Simulation summary

Calculations on a neutral Al-on-Y antisite (Al_Y) (next to 5 Al, 6 Y and 4 Zn) in Y3Zn2Al3 (#63) (48-atom cell, from the pure elements) with DFT-HSE06 (remark: doubtful: it includes the strain energy of another functional's geometry) yield an energy of formation of 1.2 eV.
With DFT (LDA), we obtain for the neutral Y vacancy (V_Y) in YSc4AlN6 (#25) (48-atom cell, from the pure elements) (remark: doubtful: it includes the strain energy of another functional's geometry) an energy of formation of 9.0 eV.
With SevenNet-0 (machine-learned potential), we obtain for a neutral native Al interstitial (Al_i) in Ca2AgGa3Al4 (#115) (30-atom cell, from the pure elements) an energy of formation of 1.2 eV.
Calculations on a neutral O interstitial defect (O_i) in In7GaAs6Sb2 (#6) (32-atom cell, from the pure elements) with DFT-HSE06 (remark: doubtful: it includes the strain energy of another functional's geometry) yield an energy of formation of -1.1 eV.
Calculations on a neutral native Zn interstitial (Zn_i) in SrZn2P2 (#164) (30-atom cell, from the pure elements) with DFT-HSE06 (remark: doubtful: it includes the strain energy of another functional's geometry) yield an energy of formation of 2.8 eV.
With DFT-PBEsol, we obtain for the neutral Sr vacancy (V_Sr) (next to 4 Br and 2 Sb) in Sr4SbBr5 (#12) (30-atom cell, from the pure elements) an energy of formation of 3.7 eV.
Calculations on the neutral Zn vacancy (V_Zn) in Zn3Ga2Se6 (#146) (44-atom cell, from the pure elements) with DFT-PBEsol yield an energy of formation of 2.5 eV.
Calculations on a neutral Hf-on-Nb antisite (site 2 of 2) in HfNb2V3N6 (P3m1) (48-atom cell, from the pure elements) with DFT-r2SCAN (remark: doubtful) yield an energy of formation of -0.6 eV.